{"compound": "PbZrO3", "space_group": "Pbam", "system": "(010) surface, ending in 2 O over O, from the bulk band edges", "method": "r2SCAN meta-GGA", "electron affinity [eV]": 2.21}
{"compound": "Fe3O4(001) surface", "space_group": "#63", "system": "terminated by O over Fe, from the bulk band edges", "method": "r2SCAN+U", "electron affinity [eV]": 4.42}